Calculations on a C atom (in C4H12NSi; bonded to 3 H and N; one of 2 alike) of reacted SiMe3(NMe2) (split into C4H12NSi (on C and Si) and CH3 (on Si)) on clean (11-20) surface of the 4H polytype of SiC (θ = 0.93 nm⁻²) with r2SCAN+rVV10 (remark: other products may be lower) yield a bonded C–H distance of 1.09 Å, a bonded C–N distance of 1.50 Å and a height h above the top non-H atom of the adsorbate-free slab of 2.2 Å. Calculations on L12 Al3Sc Σ5 (310)[001] STGB containing Mg substituted for Al (number of solute atoms per unit GB area = 0.95 nm⁻²) with RPBE (remark: not checked against measurements) yield a most-stable-site segregation energy, bulk Al3Sc same-site reference, negative when bound of -0.29 eV. With transition-state theory on RPBE//r2SCAN+rVV10, we obtain for the reaction PH3(g) → PH2* + H* (dissociative adsorption) at the two atoms of one dimer (bare C and bare C) on otherwise H-covered diamond(001)-2×1 (surface supercell of 1.01 nm²) (remark: r2SCAN+rVV10 missed its lab check on barriers; a lower path may exist) a log10 of the gas-surface reaction rate in s⁻¹ per free site at a reactant gas pressure of 1 Torr and 700 °C of 1.0, a log10 of the gas-surface reaction rate in s⁻¹ per free site at a reactant gas pressure of 1 Torr and 900 °C of 1.5 and a log10 of the gas-surface reaction rate in s⁻¹ per free site at a reactant gas pressure of 1 Torr and 1100 °C of 2.0. With PBEsol, we obtain for the band of the Al-O stretch of OH bonded to two Al and Hf (the higher in wavenumber of 2 such; one mode per cell) at the reacting site after the step O-H* + O-HfCl3* → (O)2HfCl2* + HCl (earlier: HfCl4 binds at O-H and loses Cl as HCl) on hydroxylated alpha-Al2O3 (0001) carrying 15.3 × 10¹⁴ bridging OH/cm² (simulation cell of 1.4 nm²) (remark: such values missed their lab check in r2SCAN+rVV10; the product may have lower forms; less sure, as it couples to atoms that were held) a harmonic frequency of 676 cm^-1. With LDA on rescaled PBEsol geometries, we obtain for the (223) surface of Ni (Fm-3m) (unreconstructed, vicinal to (111)) (remark: not checked against measurements) a γ_surf of 2.76 J/m². Measurements on Ni (Fm-3m) find a mean surface energy of 1.86 J/m² (in ultra high vacuum or helium). With r2SCAN+rVV10//rev-vdW-DF2, we obtain for H loss from Si3H8* to give SiH3SiH2SiH2* and H* on the Si-terminated (10-12) facet of TaSi2 already carrying 6.5 I adatoms per nm² (A = 1.53 nm²) (remark: not checked against measurements; the surface itself rearranges; an adsorbed state may be short-lived; it may split as it lands; the search may have missed a lower arrangement of the layer) a reaction energy with each species adsorbed separately of 1.07 eV. With r2SCAN+rVV10//rev-vdW-DF2, we obtain for the reaction 3 Hf(N(CH3)2)4(g) + SiCl4(g) → Hf2Si(s) + HfCl4(g) + 12 CH3NCH2(g) + 6 H2(g) (remark: this method missed its lab check, putting depositions too far uphill) a reaction energy without zero-point or thermal corrections of 16.91 eV, a reaction free energy at 200 °C with each gas at 1 bar of 4.75 eV, a reaction free energy at 300 °C with each gas at 1 bar of 2.64 eV and a reaction free energy at 400 °C with each gas at 1 bar of 0.52 eV. Calculations on the complex formed by a Zr-on-Hf substitution and an O self-interstitial in baddeleyite-type hafnium oxide (charge +1, spin 1/2, about C1 symmetry, nucleus: O with 1 O at 1.37 Å, 2 Hf at 2.17 to 2.34 Å and 1 Zr at 2.29 Å, 1.37 Å from the atom with the most spin) with r2SCAN on HSE06 geometries (remark: this charge is never the stable one) yield a ¹⁷O quadrupolar coupling constant C_Q of -15.4 MHz and a Voronoi spin population of the atom of 0.143 electrons. With r²SCAN, we obtain for Ti_i in a-SiCN:H ([H] = 39 at.%) (q = +1, cell-to-cell mean) (remark: not checked against measurements; the glass is a bond-switching model; an electronic state is unsure; a lower path may be missing; a saddle is unconfirmed) an energy barrier to migrate 10 Å from the most stable site of 3.41 eV. With rev-vdW-DF2, we obtain for In-for-N substitution at one site in the top plane of the N-terminated epsilon-TaN(10-11) surface (In displaced from the lattice site after relaxation) (remark: this method missed its lab check on pure metals; metastable, as the impurity lies lower away from the site; reference state: metastable, as a structure with a displaced host atom lies over 1 eV lower) an E_segr from a like site at 4.8 Å depth to this site (negative if exothermic) of -8.96 eV. With G0W0@ωB97X-D3(BJ)//ωB97X-D3(BJ), we obtain for gaseous SO2Br2 (name: dibromodioxosulfur) (remark: not checked against measurements) a vertical ionization energy from occupied level 10 (counted from the HOMO, degenerate levels as one) of 20.8 eV, a vertical ionization energy from occupied level 11 (counted from the HOMO, degenerate levels as one) of 25.7 eV, a vertical ionization energy from occupied level 12 (counted from the HOMO, degenerate levels as one) of 26.5 eV, a vertical ionization energy from occupied level 13 (counted from the HOMO, degenerate levels as one) of 32.5 eV and a vertical ionization energy from occupied level 14 (counted from the HOMO, degenerate levels as one) of 35.4 eV. With r2SCAN ΔSCF on r2SCAN+rVV10 geometries, we obtain for a C atom (in C3H9Si; bonded to 3 H and Si; one of 3 alike) of reacted SiMe3(OMe) (split into C3H9Si (on O) and CH3O (on Zr)) on pristine (-111) facet of m-ZrO2 (θ = 0.75 nm⁻²) (remark: not checked against measurements; other products may be lower) a shift of the C 1s binding energy relative to C bonded to 3 H and Si in gaseous SiMe3(OMe) of -0.25 eV, an initial-state part of the C 1s shift (relative to C bonded to 3 H and Si in gaseous SiMe3(OMe)) of 0.81 eV and a final-state (screening) part of the C 1s shift (relative to C bonded to 3 H and Si in gaseous SiMe3(OMe)) of -1.06 eV. Calculations on S diffusion along the Σ7 (21-30)[0001] symmetric tilt grain boundary in hcp Ru with r²SCAN (remark: this method missed its lab check) yield a relative stability of substitutional S (energy above the lowest-energy S state there) of 0.00 eV, an E(S_Ru + V_Ru pair) − E(most stable S state there) of 0.71 eV and an energy of interstitial or interstitialcy S above the most favourable S configuration there of 0.15 eV. Calculations on those unreacted Ge-H bonds that were held in place (2 per cell) around the step Si-H* + Hf(NMe2)4 → Si-Hf(NMe2)3* + HNMe2 on Si0.5Ge0.5(100)-(2×1) with the single dangling bond of every dimer atom passivated by H (simulation cell of 1.2 nm²) with finite-field PBEsol (remark: not checked against measurements; one random arrangement of the alloy; the product may have lower forms; each bond is taken as a local mode) yield a total IR intensity of their stretching modes after the reaction step (electric field normal to the surface) of 37 km/mol. With r²SCAN, we obtain for F-doped amorphous In-Zn-O (one F_O, In:Zn = 1:3) (former O site (originally 3 × Zn at 1.93/1.96/2.19 Å, 1 × In at 2.17 Å)) (remark: a learned potential made the glass; not checked against measurements; one site in one model) a Fermi level, counted upwards from the conduction band minimum, at which the ion takes two electrons and parts into a neutral O vacancy and a distant ion (charge +1) of 1.20 eV. With r2SCAN ΔSCF on HSE06 geometries, we obtain for a Ge atom (bonded to 3 Ge at 2.55 to 2.64 Å; 0.0 Å from the defect's centre; 0.3 Å into the amorphous GeO2 from the interface) at a Ge dangling bond (backed by three Ge) (charge -1; 0.3 Å into the amorphous GeO2 from the interface) in a stack of GeO2 on Ge(001) (model 2) (remark: atoms' shifts narrowly missed their lab check; one small model of the interface; includes this model's interface dipole) a Ge 2p core-level binding-energy shift ΔE_B from the average peak position inside the pristine germanium of -0.77 eV.